Calculated properties

Formula	Space group	Case	Theory	Result
rock-salt TiN	Fm-3m, no. 225	(001) surface plane, 4.2 Å film	LDA (VWN)	average DOS within approximately ±0.2 eV of the Fermi level 0.535 states/eV per atom
C3 Nb2 Ta1	P-3m1, no. 164	Mo-for-Nb substitution, 1 in 8	PET-MAD-S 1.6 (machine-learned potential)	ΔE_sub 1.54 eV
ordered HgSe₀.₂₅Te₀.₇₅	R3m, no. 160	-	GGA-PBE	a-axis length 4.644 Å; unit-cell parameter c 45.41 Å
cubic GeTe	-	(100) surface plane, 12.0 Å film	GGA-PBEsol	specific surface energy 0.22 J/m^2